[r²SCAN] antifluorite Li2O(1 1 0) surface, 11.3 Å film: γ_surf = 1.09 J m-2
[HSE] Hf2PbC (space group P63/mmc): density of states within about 0.4 eV of the Fermi energy = 0.322 states/eV per atom
[PET-OMat-S (machine-learned potential)] PtPd4MgGe (space group P4/mmm, No. 123): mean atomic volume = 16.2 Å3/atom
[r²SCAN] CaAuInGa(0 1 0) surface (space group Cmc2_1, No. 36), 15.8 Å film: density of states within about 0.2 eV of the Fermi energy = 0.337 states/eV per atom
[PET-OMat-S (machine-learned potential)] Pb2Cd6Se4Te3S (space group Fmm2, No. 42) (remark: doubtful: the cell and its end members may not have kept one structure): enthalpy of mixing ΔH_mix from the Pmm2 end members PbCd3Se2Te2 and PbCd3Se2S2 = -1.795 meV atom⁻¹
[r²SCAN] ZnOsF6 (space group R-3, No. 148), niobium on the osmium site, 1 in 4: total magnetic moment per cell = 5 Bohr magnetons
[HSE] B8PAs6Sb (space group Cm, No. 8), neutral boron vacancy (site 4 of 8), 32-atom cell, from the pure elements (remark: doubtful: it includes the strain energy of another functional's geometry): E_f = 1.93 eV
[r²SCAN] MoIr5Al4(1 0 1) surface (space group P4/mmm, No. 123), 11.4 Å film: density of states within about 0.2 eV of the Fermi energy = 0.358 states/eV per atom
[r2SCAN+rVV10] Ni5Al(10-10) surface (space group P-62m, No. 189), 11.2 Å film: workfunction = 4.39 eV
[GGA-PBEsol] CV2 (space group P-3m1), Bi substituting for V, 1 in 18: energy of substitution = 4.95 eV
[r2SCAN+D3(BJ)] LiScC2O6 (space group R-3): computed largest Eg near the Fermi energy = 4.570 eV, computed highest occupied to lowest unoccupied eigenvalue gap = 4.570 eV
[GGA-PBEsol] Ta2WMo2Si3 (space group C2/c, No. 15), neutral antisite tungsten on the tantalum sublattice, 32-atom cell, from the pure elements: E_f = 0.68 eV
[WC] Ta2O5 (space group Cmmm, No. 65), chromium on the tantalum site, 1 in 8: total magnetic moment per cell = 1 Bohr magnetons, largest on-site spin moment = 0.990 Bohr magnetons
[r²SCAN] Zr3NbAl2C2(11-20) surface (space group P3m1, No. 156), 8.1 Å film: workfunction = 2.97 eV
[GGA-PBEsol] CaAu2Si2 (space group I4/mmm, No. 139), neutral gold vacancy, 25-atom cell, from the pure elements: E_f = 1.11 eV
[r2SCAN+D3(BJ)] HfSnS2Te2 (space group P3m1, No. 156), neutral sulfur vacancy (site 1 of 4), 36-atom cell, from the pure elements: E_f = 4.23 eV
[HSE] Mg4Rh5Zn (space group P4/mmm), (110) surface, 6.5 Å film: workfunction = 4.41 eV
[HSE] CuAl2-type Ta2Ni (space group I4/mcm), (100) surface, 12.3 Å film: density of states within about 0.2 eV of the Fermi energy = 0.711 states/eV per atom
[r²SCAN] MgHgSeTe (space group Pmm2, No. 25), neutral antisite tellurium on the selenium sublattice, 32-atom cell, from the pure elements: E_f = 0.44 eV
[PBEsol+D3(BJ)] MgHgS2 (space group Pmc21), (110) surface, 10.6 Å film: VBM depth below vacuum = 6.07 eV
[rev-vdW-DF2] Y4N2S2Se (space group C2/m, No. 12), neutral nitrogen vacancy, 27-atom cell, from the pure elements (remark: doubtful: it includes the strain energy of another functional's geometry): E_f = 3.63 eV
[r²SCAN] Cr3HfTi2N6 (space group P3m1), neutral Cr vacancy (site 1 of 3), 48-atom cell: density of states within about 0.4 eV of the Fermi energy = 0.264 states/eV per atom, spin polarization near the Fermi level = -10.17 %, total magnetic moment per cell = 27.81 Bohr magnetons, largest on-site spin moment = 2.510 Bohr magnetons
[r²SCAN] ordered inverse spinel Zn2TiO4, germanium on the zinc site (6-fold site), 1 in 8: computed largest Eg near the Fermi energy = 1.483 eV, computed highest occupied to lowest unoccupied eigenvalue gap = 0.439 eV [measured: undoped Zn2TiO4 (cubic inverse spinel, Fd-3m): optical gap = 3.56 eV (direct Tauc plot, phase assigned within multiphase powder, diffuse reflectance Tauc plot)]
[HSE] Ti3Ru8Al5 (space group I4mm), neutral Al vacancy (site 5 of 5), 32-atom cell, from the pure elements (remark: doubtful: it includes the strain energy of another functional's geometry): E_f = 5.37 eV